Simulation summary

Task: estimate the r2SCAN on r2SCAN+rVV10 geometries result for Y in place of Zr paired with a vacancy of O at the 180° domain wall on (100) in polar orthorhombic (Pca21) ZrO2 (with the tetragonal pattern kept and the polar layers in register, charge +1, defect at (0, 0, 0) and (0.25, -0.25, 0.25) of the non-polar parent's cell, 3-fold O site, one defect per 51 Å² of wall) (remark: not checked against measurements; the defect changes its form as the wall passes; a layer can be half reversed, so the wall's places are only nominal; the wall slides freely from some places; the fixed cell favours places midway through a step; the wall is held partway through a step, so it depends on the defects' spacing; uncorrected for its images' field, which can attract the wall).
Answer: E_bind (defect–wall, positive when attractive) 0.477 eV

Q: What does transition-state theory on r2SCAN+rVV10 give for MoCl5 adsorbed on a full inhibitor layer of trichloro(propyl)silane (bound by Si(nPr)Cl3 → SiC3H7* + 3 Cl*; 2.0 per nm²) on clean Mo(110) (surface cell area 1.54 nm²) (remark: not checked against measurements; the inhibitors move aside, over an unknown barrier; with estimated vibrations)?
A: The activation energy for molecular desorption from the Arrhenius equation at 400 °C is 2.20 eV, the log10 of the desorption prefactor of the molecularly adsorbed species in s⁻¹ at 400 °C is 18.1, the log10 of the first-order rate constant for molecular desorption in s⁻¹ at 250 °C is -3.2, the log10 of the first-order rate constant for molecular desorption in s⁻¹ at 400 °C is 1.6 and the log10 of the first-order rate constant for molecular desorption in s⁻¹ at 550 °C is 4.6.

Q: What does r2SCAN on HSE06 geometries give for a substitutional Mo impurity at the Hf site (Mo_Hf) in baddeleyite-type HfO2 (charge -3, spin 1/2, about C1 symmetry, nucleus: Hf with 7 O at 1.99 to 2.29 Å, 3.89 Å from the atom with the most spin) (remark: hardly checked against measurements for such a metal; this charge is never the stable one; the isotropic part lacks core polarization)?
A: The isotropic hyperfine coupling constant of ¹⁷⁷Hf is 6.61 MHz and the ¹⁷⁷Hf dipolar HFC A_dip (A∥ = A_iso + 2A_dip) is 0.28 MHz.

Q: What does r2SCAN give for an In atom (neighbours O at 2.01, 2.07, 2.12, 2.18 and 2.44 Å; nearest metal Zn at 3.00 Å; 4.78 Å from the defect) at an O vacancy (charge +1; the missing O was bonded to 2 In and 1 Zn; nearest metals In at 1.9 Å, In at 2.2 Å, Zn at 2.5 Å, Ga at 3.4 Å and Ga at 3.6 Å) in InGaZnO4 with an amorphous structure (remark: a learned potential made the glass; this form is never the stable one in HSE06)?
A: The atomic s spin population ρs in the PAW sphere is 0.001 electrons, the p spin population ρp inside the atom's PAW sphere is 0.000 electrons and the net spin of d character in the atom's projector augmented-wave sphere is 0.000 electrons.

Task: estimate the ωB97M-V//ωB97X-D3(BJ) result for the gas-phase dissociative ionization e⁻ + ZnMe(SiH3) → Zn(SiH3)⁺ + CH3 + 2 e⁻ (remark: not checked against measurements).
Answer: 0 K thermochemical threshold energy 9.85 eV

Task: estimate the transition-state theory on r2SCAN+rVV10 result for the reaction Ru(EtCp)2 → C14H17Ru* + H* (by C-H scission; Ru(EtCp)2 = bis(ethylcyclopentadienyl)ruthenium) at a full inhibitor layer of trimethoxy(propyl)silane (bound by Si(nPr)(OMe)3 → SiC5H13O2* + CH2O* + ½ H2; 2.0 per nm²) on clean W(110) (1.48 nm² supercell, gas pressure 10 Pa) (remark: not checked against measurements; assumes that the H is carried off; the inhibitors move aside, over an unknown barrier; with estimated vibrations).
Answer: log10(net TOF / s⁻¹) at 150 °C, without competing reactions -2.9, log10(net TOF / s⁻¹) at 250 °C, without competing reactions -2.7 and log10(net TOF / s⁻¹) at 350 °C, without competing reactions -2.5

Q: What does r2SCAN with semicore states give for a Ga atom (bonded to 4 O at 1.85 to 1.90 Å) in amorphous oxide of In and Ga in the atomic ratio 1:1 (quenched structure 1, no defects) (remark: such values missed their lab check; a learned potential made the glass)?
A: The ⁷¹Ga QCC (C_Q) is -16.7 MHz.

Task: estimate the RPBE-D3(0) on r2SCAN+rVV10 geometries result for one H2 molecule on free-standing graphene with a six-atom hole (one ring) (physically adsorbed) (remark: the molecule can also react with the sheet).
Answer: size of the largest atomic moment that opposes the main one (in its PAW sphere) 0.52 μB and size of the largest atomic moment (in its PAW sphere) 0.52 μB

Task: estimate the transition-state theory on PBE0-D3(BJ) result for the gas-phase reaction MoOCl4 + SiH4 → Mo(O)HCl3 + SiH3Cl (remark: not checked against measurements).
Answer: lg(k′/s⁻¹) at 200 °C and 100 Pa coreactant partial pressure, pseudo-first-order -5.1, lg(k′/s⁻¹) at 300 °C and 100 Pa coreactant partial pressure, pseudo-first-order -3.7 and lg(k′/s⁻¹) at 400 °C and 100 Pa coreactant partial pressure, pseudo-first-order -2.7

Task: estimate the transition-state theory on r2SCAN+rVV10 result for the reaction [C2H5O]* + HfCl4 → Cl* + [C2H5O]HfCl3 at a full inhibitor layer of ethanol (bound by EtOH → C2H5O* + ½ H2; 5.4 per nm²) on clean Co(0001) (1.47 nm² supercell, gas pressure 10 Pa) (remark: not checked against measurements; a lower path may exist; from a constrained structure, not a true saddle; the top may be a constrained point on the way into the layer; with estimated vibrations).
Answer: Arrhenius activation energy of the reaction from the adsorbed state at 250 °C 0.88 eV, log10(A / s⁻¹) for the reaction from the adsorbed state at 250 °C 13.2, log10 k_fwd (k_fwd in s⁻¹, adsorbed reactant) at 250 °C 4.8, log10(k_rev/s⁻¹) at 250 °C -1.6 and decadic logarithm of the reaction probability per incident molecule at 250 °C -9.1

Q: What does r2SCAN+rVV10 give for the reaction O-H* + Ru(cymene)(chd) → O-Ru(cymene)(chd·H)* (Ru(cymene)(chd) = (1,3-cyclohexadiene)(p-cymene)ruthenium) on β-Si3N4(0001) surface with OH and NH densities of 6.0 and 6.0 nm⁻², respectively (surface cell area 1.50 nm²) (remark: not checked against measurements; the slab has a lower form)?
A: The ΔE_rxn (separated reactants → adsorbed products) is -0.40 eV.

Task: estimate the r2SCAN-D4//ωB97X-D3(BJ) result for the gas-phase protolysis Ru(C2H5)Cp(CO)2 + HN(CH3)2 → Ru(N(CH3)2)Cp(CO)2 + C2H6 (remark: the same calculation in ωB97M-V missed its lab check on transition metals' reaction enthalpies).
Answer: molar reaction enthalpy ΔrH at T = 298 K 7.3 kJ mol⁻¹

Task: estimate the r2SCAN (VASP) result for Mg_Ga at the (111) extrinsic stacking fault in GaAs (F-43m, no. 216) (charge state -1, relative to its bulk site on the lower-energy side of the polar fault) (remark: not checked against measurements; uncertain by about 0.005 eV from the potential step across the fault).
Answer: site energy at 1.2 Å from the fault center toward the anion face (cubic stacking) -0.014 eV, E_site at d = 2.0 Å from the fault center (cation-face side, hexagonal layer) -0.020 eV, E_site (hexagonal stacking, 4.5 Å from the fault midplane toward the anion face) -0.024 eV, site energy ΔE in a cubic stacking environment, 5.3 Å from the centre of the planar defect towards the cation-terminated face -0.013 eV and site energy ΔE in a cubic stacking environment, 8.6 Å from the centre of the planar defect towards the cation-terminated face 0.004 eV

Q: What does HSE06 give for an O vacancy near the interface of SiO2 on Si0.5Ge0.5(001) strained to Si (2-coordinated site (all Si) in amorphous SiO2, 0.7 Å away from interface 2) (remark: one site in one model)?
A: The M_tot (spin) for charge state +2 is 0.00 μ_B and the minimum silicon–silicon separation across the vacancy in the +2 charge state is 4.74 Å.

Q: What does scalar-relativistic r2SCAN give for an isolated pair of neutral Al and Ta atoms (lowest electronic state found, the interaction energy over the bare nuclei's repulsion) (remark: not checked against measurements)?
A: The interatomic screening function at 0.6 Å separation is 0.0326, the interatomic screening function at 0.7 Å separation is 0.0222 and the interatomic screening function at 0.8 Å separation is 0.0159.

Task: estimate the ωB97M(2)//PBE0-D3(BJ) result for the gas-phase reaction Sb(nPr)Cl2 → SbCl2 + nPr.
Answer: bond dissociation enthalpy at 298 K 245.3 kJ mol⁻¹